Computed values

compound, space group, case, method, remark, top optical phonon [cm-1]
BeHg4Se5, I-4, -, GGA-PBEsol, without LO-TO splitting, 450
Zr₂NbMn₂, "Immm, #71", -, r²SCAN, without LO-TO splitting, 255
Ca4Cu8GaGeAs6, I-42m, -, PET-OMAD-S (machine-learned potential), without LO-TO splitting, 260
Mg₅BeNiSe₈, "Immm, #71", -, PET-MAD-S 1.6 (machine-learned potential), without LO-TO splitting, 379
RbAlAsH, "P6₃mc, #186", -, GGA-PBEsol, without LO-TO splitting, 1643
MgNi₅, "Cmmm, #65", -, SevenNet-0 (machine-learned potential), without LO-TO splitting, 310
Fe₃Co₄, "R3, #146", -, MACE-MPA-0 (machine-learned potential), without LO-TO splitting, 218
In4AlPBi4, Imm2, -, PET-OMAD-S (machine-learned potential), without LO-TO splitting, 306
ScTi₂In₃, "Cmmm, #65", -, PET-MAD-S 1.6 (machine-learned potential), without LO-TO splitting, 240
Y₂Ga₂Si₂N, "I4/mmm, #139", -, PET-MAD-S 1.6 (machine-learned potential), without LO-TO splitting, 543
HfZr, "P-6m2, #187", (0001)-plane biaxial strain: +2%, r²SCAN, without LO-TO splitting, 128
Ta4Au, Fmmm, -, EAM (force field), doubtful: it relaxed to a cell whose proportions differ from the given one's by over 8%; without LO-TO splitting, 162
titanium disulfide, -, "atomically thin sheet, biaxial in-plane strain ε = +3%", GFN1-xTB (tight binding), without LO-TO splitting, 287
C₄F₆, "R-3m, #166", "(0001) biaxial strain, ε∥ = +3%, ε⊥ = 0", PBEsol+D3(BJ), without LO-TO splitting, 2339
MgCo₂Pd₉, "I4/mmm, #139", -, EAM (force field), without LO-TO splitting, 383
Cs2InF5, P4/mmm, -, SevenNet-0 (machine-learned potential), without LO-TO splitting, 455
Sc₂Zn₅In, "Amm2, #38", -, MACE-MPA-0 (machine-learned potential), without LO-TO splitting, 199
HfTiV2N4, Pmm2, -, PET-OMat-S (machine-learned potential), without LO-TO splitting, 608
Mg2Hg2SSe3, R3m, -, PET-OMat-S (machine-learned potential), without LO-TO splitting, 341
K₄ThS₄, "C2/m, #12", -, GGA-PBEsol, without LO-TO splitting, 280
La4BiAs2Te, P2/m, -, GGA-PBEsol, without LO-TO splitting, 162
Al₃Ga₂P₂As₃, "Cm, #8", -, SevenNet-0 (machine-learned potential), without LO-TO splitting, 386
AgSnBi, "Fddd, #70", -, PET-OMat-S (machine-learned potential), without LO-TO splitting, 137
NaPbTiBiO₆, "F-43m, #216", -, MACE-MPA-0 (machine-learned potential), without LO-TO splitting, 743
Co₃PtCu₂, "Amm2, #38", -, EAM (force field), without LO-TO splitting, 291
Al₆In₂N, "Fm-3m, #225", -, PET-OMat-S (machine-learned potential), without LO-TO splitting, 266
FeNiZn₄Cd₂, "P4/mmm, #123", -, MACE-MPA-0 (machine-learned potential), without LO-TO splitting, 188
Al₄PAs₃, "Amm2, #38", -, GFN1-xTB (tight binding), without LO-TO splitting, 392
Co₃CuPtNi₃, "Fmmm, #69", -, EAM (force field), without LO-TO splitting, 304
Ni₂Ag₃Cu₂, "C2/m, #12", -, EAM (force field), without LO-TO splitting, 210
Pb3O2Br2, C2/m, -, MACE-MPA-0 (machine-learned potential), without LO-TO splitting, 359
CrNiPd₆, "P4/mmm, #123", -, GGA-PBEsol, not the ground state; doubtful; without LO-TO splitting, 238